| formula | space group | functional | CIELAB lightness L* | a* coordinate in CIELAB color space | CIELAB b* | colour coordinate C* (CIELAB) |
|---|---|---|---|---|---|---|
| LaAs2 | I41/amd, no. 141 | r2SCAN | 74 | 3 | 1 | 3 |
| Ca2Ni4GeP3 | P-4m2, no. 115 | r2SCAN | 75 | 3 | 15 | 16 |
| Cu2Au7Ga2 | C2/m, no. 12 | r2SCAN | 86 | 4 | 10 | 11 |
| RhZn2 | Cmcm, no. 63 | r2SCAN | 79 | 2 | 3 | 4 |
| Y2TiRuSi2 | P-4m2, no. 115 | r2SCAN | 73 | 7 | 3 | 7 |
| Sr2ZnSi | P21/m, no. 11 | r2SCAN | 74 | 2 | 6 | 7 |
| Pt2Ge | Pnma, no. 62 | r2SCAN | 80 | -1 | 3 | 4 |
| Ni5GeB2 | I4/mcm | r2SCAN | 79 | 0.00 | 12 | 12 |